Relaxed structures from a DFT study of these cases, among others:
- the reaction HF(g) → HF(surface, split or whole) on initially bare monoclinic HfO2(-111), after adsorbing 0.8 HF per nm²
- the reaction HF(g) → HF(surface, split or whole) on initially bare monoclinic HfO2(-111), after adsorbing 1.5 HF per nm²
- the removal of one surface atom as H2O(g) on initially bare monoclinic HfO2(-111), after adsorbing 1.5 HF per nm²
- the reaction HF(g) → HF(surface, split or whole) on initially bare monoclinic HfO2(-111), after adsorbing 3.1 HF per nm²
- the removal of one surface atom as H2O(g) on initially bare monoclinic HfO2(-111), after adsorbing 3.1 HF per nm²
- the reaction HF(g) → HF(surface, split or whole) on initially bare monoclinic HfO2(-111), after adsorbing 5.3 HF per nm²
- the removal of one surface atom as HfF4(g) on initially bare monoclinic HfO2(-111), after adsorbing 5.3 HF per nm²
- the removal of one surface atom as H2O(g) on initially bare monoclinic HfO2(-111), after adsorbing 5.3 HF per nm²

They can include metastable forms and reference structures, such as a clean host or a free molecule. Learned potentials proposed many of the starting structures, and made any amorphous part.

The surface at one coverage (FHHf36O72), relaxed in r2SCAN+rVV10 with the first 36 atoms held:
110
Lattice="11.8704 0 0 -4.9449 11.0328 0 0 0 28" pbc="T T F"
O 7.925 3.174 2
O 2.319 6.852 2
O -3.286 10.529 2
O 10.59 0.415 2.448
O 4.985 4.093 2.448
O -0.62 7.771 2.448
O 4.385 0.5 2.553
O -1.22 4.177 2.553
O 5.045 7.855 2.553
O 8.164 0.628 2.949
Hf 9.442 2.306 2.904
O 2.559 4.306 2.949
Hf 3.837 5.984 2.904
O -3.046 7.983 2.949
Hf -1.768 9.662 2.904
O 1.771 1.988 3.136
O 8.036 5.665 3.136
O 2.431 9.343 3.136
Hf 3.791 2.556 3.16
Hf -1.815 6.234 3.16
Hf 4.451 9.911 3.16
Hf 6.25 0.095 3.445
Hf 0.579 0.316 3.425
Hf 0.645 3.773 3.445
Hf 6.844 3.994 3.425
Hf 6.91 7.45 3.445
Hf 1.239 7.671 3.425
O 5.826 2.099 3.943
O 0.221 5.776 3.943
O 6.486 9.454 3.943
O -0.571 2.208 4.154
O 5.695 5.886 4.154
O 0.089 9.564 4.154
O 8.513 3.061 4.492
O 2.908 6.738 4.492
O -2.697 10.416 4.492
O 3.737 2.899 5.128
O -1.864 6.575 5.127
O 4.39 10.261 5.135
O 6.645 0.18 5.505
O 1.034 3.854 5.503
O 7.298 7.544 5.493
O 0.234 0.278 5.735
O 6.481 3.941 5.732
O 0.894 7.625 5.735
Hf 5.506 2.02 6.045
Hf -0.118 5.698 6.029
Hf 6.138 9.391 6.021
O 4.218 0.427 6.169
O -1.39 4.109 6.199
O 4.87 7.789 6.172
Hf -0.308 2.26 6.313
Hf 5.982 5.926 6.268
Hf 0.383 9.601 6.276
Hf 8.518 3.525 6.492
Hf 2.937 7.226 6.505
Hf -2.662 10.885 6.472
O 9.641 1.673 6.563
O 4.047 5.349 6.6
O -1.561 9.031 6.582
Hf 2.776 3.768 6.725
Hf -2.838 7.44 6.728
Hf 8.36 0.105 6.784
O 8.024 5.52 7.024
O 1.759 1.831 7.064
O 2.426 9.197 7.064
O 7.23 1.932 7.302
O 1.615 5.6 7.277
O -3.982 9.292 7.268
O 4.468 2.828 7.631
O -1.078 6.567 7.632
O 5.179 10.236 7.634
O -0.25 2.713 8.347
O 6.033 6.482 8.258
O 0.414 10.116 8.283
O 8.899 3.589 8.573
O 3.226 7.237 8.621
O -2.365 10.956 8.596
O 2.418 3.675 8.826
O -3.163 7.375 8.806
O 8.019 0.017 8.878
Hf 1.476 1.726 9.21
Hf 7.675 5.477 9.293
Hf 1.984 5.668 9.329
Hf 2.102 9.148 9.347
Hf -3.571 9.363 9.321
O 6.441 3.835 9.353
Hf 7.669 2.063 9.486
Hf 4.475 3.245 9.584
Hf -1.118 6.923 9.593
O 0.89 7.465 9.623
Hf 5.173 10.544 9.593
O 0.289 0.119 9.68
O 5.724 1.531 9.935
Hf -1.386 3.491 9.915
O 0.082 5.106 9.884
Hf 5.082 7.146 9.865
O 6.413 8.804 9.858
Hf -0.486 10.854 9.882
O 9.732 1.476 9.981
O 3.87 5.269 10.208
O -1.71 8.979 10.202
O 3.249 1.692 10.3
O -2.332 5.436 10.277
O 3.952 9.01 10.322
F 0.364 2.603 10.817
O 6.585 6.212 10.757
O 1.007 9.957 10.777
O 8.518 3.133 11.153
H 8.088 3.864 11.611

The surface at one coverage (F2H2Hf36O72), relaxed in r2SCAN+rVV10 with the first 36 atoms held:
112
Lattice="11.8704 0 0 -4.9449 11.0328 0 0 0 28" pbc="T T F"
O 7.925 3.174 2
O 2.319 6.852 2
O -3.286 10.529 2
O 10.59 0.415 2.448
O 4.985 4.093 2.448
O -0.62 7.771 2.448
O 4.385 0.5 2.553
O -1.22 4.177 2.553
O 5.045 7.855 2.553
O 8.164 0.628 2.949
Hf 9.442 2.306 2.904
O 2.559 4.306 2.949
Hf 3.837 5.984 2.904
O -3.046 7.983 2.949
Hf -1.768 9.662 2.904
O 1.771 1.988 3.136
O 8.036 5.665 3.136
O 2.431 9.343 3.136
Hf 3.791 2.556 3.16
Hf -1.815 6.234 3.16
Hf 4.451 9.911 3.16
Hf 6.25 0.095 3.445
Hf 0.579 0.316 3.425
Hf 0.645 3.773 3.445
Hf 6.844 3.994 3.425
Hf 6.91 7.45 3.445
Hf 1.239 7.671 3.425
O 5.826 2.099 3.943
O 0.221 5.776 3.943
O 6.486 9.454 3.943
O -0.571 2.208 4.154
O 5.695 5.886 4.154
O 0.089 9.564 4.154
O 8.513 3.061 4.492
O 2.908 6.738 4.492
O -2.697 10.416 4.492
O 3.736 2.914 5.124
O -1.868 6.584 5.122
O 4.388 10.25 5.14
O 6.644 0.163 5.507
O 1.032 3.84 5.495
O 7.295 7.549 5.494
O 0.232 0.271 5.731
O 6.488 3.944 5.737
O 0.901 7.64 5.724
Hf 5.498 2.029 6.039
Hf -0.101 5.698 6.036
Hf 6.131 9.38 6.03
O 4.219 0.426 6.175
O -1.38 4.111 6.22
O 4.868 7.783 6.199
Hf -0.3 2.251 6.29
Hf 5.999 5.928 6.284
Hf 0.37 9.601 6.273
O 9.641 1.668 6.545
Hf 8.521 3.533 6.494
Hf 2.927 7.178 6.503
Hf -2.671 10.891 6.461
O 4.071 5.348 6.615
O -1.57 9.053 6.575
Hf 2.759 3.791 6.741
Hf -2.841 7.442 6.732
Hf 8.369 0.112 6.774
O 8.052 5.524 7.03
O 1.762 1.839 7.059
O 2.432 9.175 7.089
O 1.629 5.607 7.244
O 7.233 1.916 7.282
O -3.985 9.295 7.287
O 4.437 2.805 7.612
O -1.072 6.642 7.584
O 5.183 10.247 7.65
O -0.269 2.632 8.329
O 6.102 6.534 8.257
O 0.429 10.091 8.316
O 8.906 3.563 8.568
O -2.346 10.96 8.587
O 3.184 7.246 8.661
O 2.419 3.693 8.848
O -3.13 7.378 8.842
O 8.016 0.002 8.882
Hf 1.471 1.754 9.219
O 6.428 3.83 9.193
Hf 2.178 9.07 9.236
Hf -3.576 9.364 9.34
Hf 7.693 5.436 9.354
Hf 7.647 2.053 9.454
O -0.011 5.095 9.513
Hf 2.001 5.652 9.521
Hf -1.108 6.879 9.549
Hf 4.502 3.264 9.55
Hf 5.176 10.576 9.612
O 0.295 0.141 9.668
O 0.878 7.505 9.731
Hf -1.326 3.502 9.841
Hf -0.591 10.898 9.81
O 5.729 1.488 9.917
Hf 5.125 7.134 9.856
O 6.425 8.842 9.913
O 4.074 5.253 10.05
O 9.691 1.5 10.077
O -1.698 9.071 10.245
O 3.263 1.677 10.285
O -2.303 5.404 10.306
O 3.948 9.02 10.307
O 6.613 6.225 10.771
O 0.416 2.717 10.858
O 1.006 9.96 10.883
F 8.164 3.242 11.03
H 0.926 3.396 11.331
F 1.788 5.259 11.435
H 0.77 9.251 11.491

The surface at one coverage (F4H4Hf36O72), relaxed in r2SCAN+rVV10 with the first 36 atoms held:
116
Lattice="11.8704 0 0 -4.9449 11.0328 0 0 0 28" pbc="T T F"
O 7.925 3.174 2
O 2.319 6.852 2
O -3.286 10.529 2
O 10.59 0.415 2.448
O 4.985 4.093 2.448
O -0.62 7.771 2.448
O 4.385 0.5 2.553
O -1.22 4.177 2.553
O 5.045 7.855 2.553
O 8.164 0.628 2.949
Hf 9.442 2.306 2.904
O 2.559 4.306 2.949
Hf 3.837 5.984 2.904
O -3.046 7.983 2.949
Hf -1.768 9.662 2.904
O 1.771 1.988 3.136
O 8.036 5.665 3.136
O 2.431 9.343 3.136
Hf 3.791 2.556 3.16
Hf -1.815 6.234 3.16
Hf 4.451 9.911 3.16
Hf 6.25 0.095 3.445
Hf 0.579 0.316 3.425
Hf 0.645 3.773 3.445
Hf 6.844 3.994 3.425
Hf 6.91 7.45 3.445
Hf 1.239 7.671 3.425
O 5.826 2.099 3.943
O 0.221 5.776 3.943
O 6.486 9.454 3.943
O -0.571 2.208 4.154
O 5.695 5.886 4.154
O 0.089 9.564 4.154
O 8.513 3.061 4.492
O 2.908 6.738 4.492
O -2.697 10.416 4.492
O 3.74 2.921 5.113
O -1.875 6.589 5.13
O 4.38 10.231 5.137
O 6.638 0.149 5.498
O 1.027 3.837 5.492
O 7.309 7.542 5.515
O 0.23 0.258 5.73
O 0.9 7.64 5.723
O 6.509 3.973 5.754
Hf 5.503 2.033 6.029
Hf -0.113 5.702 6.045
Hf 6.135 9.375 6.032
O 4.222 0.431 6.186
O -1.382 4.095 6.224
O 4.874 7.781 6.232
Hf -0.294 2.24 6.264
Hf 6.003 5.96 6.346
Hf 0.37 9.6 6.276
O 9.636 1.66 6.524
Hf 8.525 3.503 6.482
Hf 2.926 7.177 6.503
Hf -2.669 10.882 6.457
O 4.075 5.358 6.611
O -1.571 9.054 6.55
Hf 2.764 3.798 6.714
Hf 8.356 0.112 6.76
Hf -2.791 7.454 6.783
O 1.774 1.831 7.029
O 8.101 5.522 7.083
O 2.407 9.174 7.101
O 7.217 1.911 7.247
O 1.644 5.613 7.236
O -3.997 9.284 7.309
O 4.449 2.826 7.588
O -1.075 6.594 7.593
O 5.16 10.252 7.635
O -0.272 2.586 8.294
O 6.146 6.493 8.348
O 0.356 10.046 8.338
O 8.863 3.498 8.582
O -2.351 10.941 8.581
O 3.23 7.259 8.686
O 2.405 3.67 8.801
O 7.98 0.029 8.858
O -2.973 7.474 8.979
Hf 1.481 1.737 9.182
O 6.445 3.83 9.226
Hf 7.737 5.364 9.209
Hf 2.103 9.055 9.228
Hf -3.701 9.403 9.373
Hf 7.619 2.028 9.493
Hf 4.487 3.276 9.519
O 0.036 4.972 9.511
Hf 2.051 5.619 9.497
O 0.225 0.167 9.592
O 0.902 7.423 9.622
Hf 5.107 10.598 9.592
Hf -1.041 6.651 9.662
Hf -1.287 3.392 9.821
Hf -0.615 10.999 9.821
O 5.682 1.482 9.867
O 6.344 8.854 9.932
O 4.098 5.216 9.958
Hf 4.981 7.208 10.017
O 9.662 1.511 10.118
O 3.239 1.735 10.271
O 9.531 5.18 10.278
O 3.864 9.109 10.261
O -2.105 9.716 10.743
O 0.437 2.648 10.846
O 6.783 6.243 10.803
O 0.858 9.888 10.866
F 7.809 2.898 11.249
H 0.95 3.339 11.301
H -1.815 8.964 11.309
F 1.823 5.144 11.382
F -1.148 7.527 11.465
H 0.655 9.215 11.527
H 6.774 5.989 11.729
F 4.561 7.087 11.895

The surface at one coverage (F7H7Hf36O72), relaxed in r2SCAN+rVV10 with the first 36 atoms held:
122
Lattice="11.8704 0 0 -4.9449 11.0328 0 0 0 28" pbc="T T F"
O 7.925 3.174 2
O 2.319 6.852 2
O -3.286 10.529 2
O 10.59 0.415 2.448
O 4.985 4.093 2.448
O -0.62 7.771 2.448
O 4.385 0.5 2.553
O -1.22 4.177 2.553
O 5.045 7.855 2.553
O 8.164 0.628 2.949
Hf 9.442 2.306 2.904
O 2.559 4.306 2.949
Hf 3.837 5.984 2.904
O -3.046 7.983 2.949
Hf -1.768 9.662 2.904
O 1.771 1.988 3.136
O 8.036 5.665 3.136
O 2.431 9.343 3.136
Hf 3.791 2.556 3.16
Hf -1.815 6.234 3.16
Hf 4.451 9.911 3.16
Hf 6.25 0.095 3.445
Hf 0.579 0.316 3.425
Hf 0.645 3.773 3.445
Hf 6.844 3.994 3.425
Hf 6.91 7.45 3.445
Hf 1.239 7.671 3.425
O 5.826 2.099 3.943
O 0.221 5.776 3.943
O 6.486 9.454 3.943
O -0.571 2.208 4.154
O 5.695 5.886 4.154
O 0.089 9.564 4.154
O 8.513 3.061 4.492
O 2.908 6.738 4.492
O -2.697 10.416 4.492
O 3.738 2.909 5.125
O -1.872 6.599 5.124
O 4.387 10.255 5.127
O 6.649 0.156 5.498
O 1.033 3.843 5.501
O 7.295 7.524 5.506
O 0.237 0.286 5.729
O 6.498 3.956 5.739
O 0.904 7.632 5.726
Hf 5.506 2.012 6.026
Hf -0.131 5.714 6.055
Hf 6.147 9.388 6.052
O 4.221 0.423 6.18
O -1.395 4.107 6.2
O 4.877 7.776 6.241
Hf -0.286 2.263 6.288
Hf 5.989 5.941 6.308
Hf 0.383 9.598 6.259
Hf 8.524 3.506 6.474
Hf 2.933 7.157 6.488
Hf -2.681 10.861 6.462
O 9.653 1.688 6.562
O 4.051 5.34 6.565
O -1.542 9.043 6.568
Hf 2.764 3.792 6.735
Hf 8.389 0.119 6.758
Hf -2.824 7.479 6.755
O 8.058 5.516 7.049
O 1.801 1.829 7.052
O 2.463 9.151 7.076
O 7.23 1.933 7.261
O 1.623 5.605 7.261
O -3.967 9.297 7.252
O 4.486 2.832 7.609
O -1.124 6.566 7.622
O 5.151 10.258 7.61
O -0.186 2.76 8.297
O 6.007 6.325 8.338
O 0.463 10.13 8.27
O 8.85 3.575 8.618
O -2.332 10.926 8.599
O 3.286 7.176 8.706
O 8.005 0.031 8.858
O 2.492 3.73 8.861
O -3.165 7.407 8.872
Hf 1.49 1.736 9.154
Hf 7.737 5.399 9.157
Hf 2.168 9.067 9.162
O 0.241 0.18 9.406
O 6.47 3.809 9.449
O 0.866 7.521 9.354
Hf 7.652 2.01 9.495
Hf 4.541 3.125 9.549
Hf 1.954 5.684 9.486
Hf -3.579 9.386 9.487
Hf -1.14 6.939 9.649
Hf 5.157 10.649 9.616
O 0.049 5.119 9.725
O 6.349 8.799 9.683
O 5.694 1.407 9.827
Hf -1.287 3.554 9.848
Hf -0.602 10.836 9.766
Hf 5.048 7.311 9.938
O 9.696 1.59 9.965
O -1.533 8.992 10.119
O -2.373 5.356 10.231
O 3.895 9.101 10.224
O 3.261 1.632 10.269
O 4.066 5.108 10.339
F 6.805 6.295 10.746
F 0.477 2.609 10.757
F 1.031 9.894 10.779
H 4.072 5.306 11.291
F 7.75 2.517 11.434
F 1.928 6.052 11.448
F -3.679 9.795 11.448
O -0.467 7.023 11.81
O 5.732 10.519 11.834
H 0.439 6.632 11.876
F 4.681 7.144 11.854
H 6.695 10.273 11.85
O 10.152 3.304 12.035
H 9.197 3.039 12.054
H -0.384 7.949 12.07
H 5.267 9.766 12.227
H 10.637 2.527 12.341

The surface at one coverage (F7H7Hf36O72), relaxed in r2SCAN+rVV10 with the first 36 atoms held:
122
Lattice="11.8704 0 0 -4.9449 11.0328 0 0 0 28" pbc="T T F"
O 7.925 3.174 2
O 2.319 6.852 2
O -3.286 10.529 2
O 10.59 0.415 2.448
O 4.985 4.093 2.448
O -0.62 7.771 2.448
O 4.385 0.5 2.553
O -1.22 4.177 2.553
O 5.045 7.855 2.553
O 8.164 0.628 2.949
Hf 9.442 2.306 2.904
O 2.559 4.306 2.949
Hf 3.837 5.984 2.904
O -3.046 7.983 2.949
Hf -1.768 9.662 2.904
O 1.771 1.988 3.136
O 8.036 5.665 3.136
O 2.431 9.343 3.136
Hf 3.791 2.556 3.16
Hf -1.815 6.234 3.16
Hf 4.451 9.911 3.16
Hf 6.25 0.095 3.445
Hf 0.579 0.316 3.425
Hf 0.645 3.773 3.445
Hf 6.844 3.994 3.425
Hf 6.91 7.45 3.445
Hf 1.239 7.671 3.425
O 5.826 2.099 3.943
O 0.221 5.776 3.943
O 6.486 9.454 3.943
O -0.571 2.208 4.154
O 5.695 5.886 4.154
O 0.089 9.564 4.154
O 8.513 3.061 4.492
O 2.908 6.738 4.492
O -2.697 10.416 4.492
O 3.735 2.912 5.123
O -1.868 6.605 5.133
O 4.391 10.264 5.127
O 6.638 0.164 5.495
O 1.042 3.837 5.504
O 7.308 7.527 5.512
O 0.237 0.27 5.728
O 6.503 3.968 5.74
O 0.9 7.633 5.729
Hf 5.49 2.031 6.051
Hf -0.134 5.708 6.058
Hf 6.145 9.385 6.062
O 4.209 0.425 6.193
O -1.392 4.1 6.171
O 4.872 7.785 6.202
Hf 0.383 9.608 6.25
Hf -0.281 2.25 6.256
Hf 5.992 5.952 6.312
Hf 8.524 3.512 6.465
Hf 2.934 7.186 6.47
Hf -2.681 10.839 6.474
O 9.66 1.689 6.556
O 4.051 5.36 6.58
O -1.541 9.033 6.58
Hf 2.789 3.779 6.742
Hf 8.389 0.126 6.75
Hf -2.804 7.462 6.789
O 1.79 1.798 7.061
O 8.074 5.524 7.064
O 2.437 9.191 7.055
O 7.234 1.931 7.247
O 1.638 5.61 7.264
O -3.98 9.276 7.285
O 4.469 2.849 7.625
O -1.12 6.515 7.642
O 5.137 10.252 7.63
O -0.205 2.758 8.265
O 6.07 6.426 8.318
O 0.434 10.14 8.27
O 8.876 3.562 8.579
O 3.258 7.284 8.626
O -2.342 10.881 8.64
O 8.017 0.061 8.871
O 2.4 3.679 8.852
O -3.078 7.432 8.963
Hf 2.137 9.091 9.149
Hf 1.496 1.721 9.159
Hf 7.745 5.408 9.159
O 6.475 3.856 9.297
O 0.197 0.179 9.429
Hf 2.02 5.686 9.389
O 0.864 7.524 9.366
Hf 7.634 2.052 9.47
Hf -3.683 9.383 9.511
Hf 4.482 3.292 9.637
Hf -1.071 6.812 9.738
O 6.292 8.787 9.708
Hf 5.11 10.64 9.654
Hf -0.551 10.987 9.749
O 5.693 1.474 9.787
Hf -1.267 3.481 9.775
O 0.106 5.079 9.778
Hf 4.957 7.233 9.922
O 3.997 5.266 9.995
O 9.669 1.634 10.082
O 3.844 9.087 10.249
O 3.239 1.672 10.258
O 9.513 5.248 10.265
O -1.53 9.091 10.336
F 0.395 2.575 10.759
F 6.726 6.233 10.764
F 1.013 9.978 10.765
H -1.465 8.883 11.282
F 7.588 2.595 11.399
O 2.004 6.203 11.547
F -3.732 9.708 11.489
F -0.582 7.068 11.676
H 6.115 3.155 11.822
O 5.183 3.492 11.776
H 1.189 6.64 11.87
H 2.825 6.572 11.942
F 4.5 7.095 11.875
H 6.611 10.238 11.92
O 5.652 10.467 11.86
H 5.218 4.43 12.009
H 5.179 9.707 12.227

The surface at one coverage (F9H9Hf36O72), relaxed in r2SCAN+rVV10 with the first 36 atoms held:
126
Lattice="11.8704 0 0 -4.9449 11.0328 0 0 0 28" pbc="T T F"
O 7.925 3.174 2
O 2.319 6.852 2
O -3.286 10.529 2
O 10.59 0.415 2.448
O 4.985 4.093 2.448
O -0.62 7.771 2.448
O 4.385 0.5 2.553
O -1.22 4.177 2.553
O 5.045 7.855 2.553
O 8.164 0.628 2.949
Hf 9.442 2.306 2.904
O 2.559 4.306 2.949
Hf 3.837 5.984 2.904
O -3.046 7.983 2.949
Hf -1.768 9.662 2.904
O 1.771 1.988 3.136
O 8.036 5.665 3.136
O 2.431 9.343 3.136
Hf 3.791 2.556 3.16
Hf -1.815 6.234 3.16
Hf 4.451 9.911 3.16
Hf 6.25 0.095 3.445
Hf 0.579 0.316 3.425
Hf 0.645 3.773 3.445
Hf 6.844 3.994 3.425
Hf 6.91 7.45 3.445
Hf 1.239 7.671 3.425
O 5.826 2.099 3.943
O 0.221 5.776 3.943
O 6.486 9.454 3.943
O -0.571 2.208 4.154
O 5.695 5.886 4.154
O 0.089 9.564 4.154
O 8.513 3.061 4.492
O 2.908 6.738 4.492
O -2.697 10.416 4.492
O 3.722 2.883 5.123
O -1.883 6.56 5.123
O 4.383 10.238 5.123
O 6.635 0.149 5.505
O 1.03 3.827 5.505
O 7.295 7.504 5.505
O 0.245 0.282 5.728
O 6.511 3.959 5.728
O 0.906 7.637 5.728
Hf 5.488 2.025 6.042
Hf -0.117 5.703 6.042
Hf 6.149 9.38 6.042
O 4.226 0.422 6.266
Hf -0.28 2.248 6.298
O -1.379 4.099 6.266
Hf 5.985 5.925 6.298
O 4.886 7.777 6.266
Hf 0.38 9.603 6.298
O 9.646 1.675 6.511
Hf 8.534 3.482 6.477
O 4.041 5.353 6.511
Hf 2.929 7.16 6.476
O -1.565 9.031 6.511
Hf -2.676 10.837 6.477
Hf 8.387 0.119 6.738
Hf 2.781 3.797 6.738
Hf -2.824 7.474 6.738
O 1.809 1.808 7.081
O 8.074 5.485 7.081
O 2.469 9.163 7.081
O 7.228 1.933 7.244
O 1.623 5.611 7.244
O -3.982 9.288 7.244
O 4.516 2.933 7.589
O -1.089 6.611 7.589
O 5.176 10.289 7.589
O -0.285 2.571 8.336
O 5.98 6.249 8.336
O 0.375 9.927 8.336
O 8.851 3.456 8.682
O 3.246 7.134 8.682
O -2.359 10.811 8.682
O 8.087 0.07 8.848
O 2.482 3.747 8.847
O -3.123 7.425 8.847
Hf 1.446 1.681 9.154
Hf 7.711 5.359 9.154
Hf 2.106 9.036 9.154
O 0.213 0.123 9.55
O 5.627 1.396 9.539
Hf 7.56 1.983 9.497
O 6.478 3.8 9.549
O 0.022 5.073 9.538
Hf 1.955 5.66 9.497
O 6.287 8.751 9.539
Hf -3.651 9.338 9.497
Hf 4.483 3.173 9.596
Hf -1.122 6.85 9.596
O 0.873 7.478 9.55
Hf 5.143 10.528 9.596
Hf -1.262 3.578 9.921
Hf 5.003 7.255 9.921
Hf -0.602 10.933 9.921
O 3.215 1.69 10.174
O -2.39 5.368 10.174
O 3.875 9.045 10.174
O 9.663 1.524 10.33
O 4.058 5.201 10.329
O -1.547 8.878 10.329
F 0.562 2.662 10.717
F 6.827 6.339 10.717
F 1.222 10.017 10.717
H 9.647 1.56 11.301
H 4.042 5.238 11.3
H -1.563 8.915 11.301
F 7.43 2.087 11.475
F 1.825 5.763 11.475
F -3.78 9.442 11.475
O 4.96 2.947 11.838
O -0.646 6.622 11.838
O 5.62 10.302 11.838
H 5.914 2.724 11.936
F -1.532 3.56 11.857
H 0.308 6.4 11.937
F 4.732 7.235 11.857
H 6.574 10.078 11.936
F -0.873 10.913 11.857
H 4.478 2.182 12.191
H -1.127 5.856 12.189
H 5.138 9.537 12.191

The surface at one coverage (F14H14Hf36O72), relaxed in r2SCAN+rVV10 with the first 36 atoms held:
136
Lattice="11.8704 0 0 -4.9449 11.0328 0 0 0 28" pbc="T T F"
O 7.925 3.174 2
O 2.319 6.852 2
O -3.286 10.529 2
O 10.59 0.415 2.448
O 4.985 4.093 2.448
O -0.62 7.771 2.448
O 4.385 0.5 2.553
O -1.22 4.177 2.553
O 5.045 7.855 2.553
O 8.164 0.628 2.949
Hf 9.442 2.306 2.904
O 2.559 4.306 2.949
Hf 3.837 5.984 2.904
O -3.046 7.983 2.949
Hf -1.768 9.662 2.904
O 1.771 1.988 3.136
O 8.036 5.665 3.136
O 2.431 9.343 3.136
Hf 3.791 2.556 3.16
Hf -1.815 6.234 3.16
Hf 4.451 9.911 3.16
Hf 6.25 0.095 3.445
Hf 0.579 0.316 3.425
Hf 0.645 3.773 3.445
Hf 6.844 3.994 3.425
Hf 6.91 7.45 3.445
Hf 1.239 7.671 3.425
O 5.826 2.099 3.943
O 0.221 5.776 3.943
O 6.486 9.454 3.943
O -0.571 2.208 4.154
O 5.695 5.886 4.154
O 0.089 9.564 4.154
O 8.513 3.061 4.492
O 2.908 6.738 4.492
O -2.697 10.416 4.492
O 3.719 2.897 5.117
O -1.887 6.583 5.121
O 4.388 10.247 5.124
O 6.629 0.16 5.48
O 1.007 3.85 5.5
O 7.312 7.52 5.511
O 0.229 0.274 5.73
O 6.504 3.949 5.716
O 0.882 7.631 5.714
Hf 5.47 2.028 6.03
Hf 6.183 9.376 6.03
Hf -0.135 5.711 6.055
O 4.235 0.409 6.241
O -1.404 4.083 6.249
Hf 5.981 5.921 6.243
O 4.896 7.791 6.196
Hf 0.368 9.583 6.225
Hf -0.3 2.257 6.279
Hf 8.522 3.475 6.5
Hf 2.928 7.219 6.509
Hf -2.678 10.87 6.509
O 9.629 1.663 6.554
O 4.065 5.378 6.565
O -1.533 9.041 6.601
Hf 8.345 0.101 6.727
Hf 2.762 3.821 6.739
Hf -2.829 7.471 6.786
O 1.742 1.857 7.024
O 8.015 5.471 7.099
O 2.366 9.231 7.074
O 1.637 5.606 7.249
O 7.195 1.908 7.264
O -3.949 9.323 7.297
O 4.5 2.934 7.567
O -1.199 6.491 7.588
O 5.15 10.253 7.573
O 6.035 6.36 8.336
O -0.318 2.589 8.366
F 0.455 10.136 8.355
O 3.263 7.311 8.546
O 2.63 0.061 8.649
O 8.823 3.453 8.723
H 5.152 6.314 8.748
O 2.459 3.711 8.829
O 8.067 0.008 8.852
O -3.246 7.362 8.865
O 0.783 7.523 9.034
Hf 1.403 1.748 9.149
Hf 7.772 5.355 9.209
H 6.048 7.944 9.217
Hf 2.201 8.936 9.261
Hf 7.475 1.931 9.498
O 6.464 3.798 9.534
Hf 2.012 5.81 9.467
Hf 5.207 10.561 9.497
O 0.224 0.095 9.618
O 5.478 1.386 9.562
Hf 4.491 3.231 9.555
Hf -1.118 6.963 9.613
O 6.288 8.803 9.61
Hf -3.505 9.362 9.631
O 0.096 5.15 9.713
O -1.462 8.961 9.738
F 4.155 5.281 9.788
Hf -1.223 3.632 9.96
Hf -0.748 10.863 10.137
O -2.358 5.372 10.215
O 9.634 1.512 10.332
O 3.13 1.823 10.454
O 3.883 9.38 10.566
O 0.477 2.607 10.785
O 0.998 9.809 10.765
F 2.377 7.335 10.88
O 6.927 6.164 11.059
H 4.144 8.598 11.07
F -2.534 10.608 11.196
H 9.539 1.546 11.297
F 2.245 4.798 11.34
H 7.333 7.025 11.349
H 2.896 2.055 11.391
F -3.705 8.364 11.353
F 7.294 1.723 11.455
H 6.062 6.039 11.495
F -0.581 7.156 11.601
H 0.973 9.344 11.61
H 0.825 2.74 11.673
F 4.726 3.52 11.665
F 10.264 3.537 11.956
O 4.782 0.537 12.227
H 5.644 0.997 12.17
F 4.554 6.033 12.57
H -0.581 6.212 12.552
H 4.185 1.094 12.748
F 2.62 2.615 12.831
H -0.984 4.625 12.834
Hf 3.468 4.475 13.044
O -0.577 5.437 13.268
H 0.363 5.275 13.555
F 1.891 5.2 13.969
F 4.456 3.902 14.561
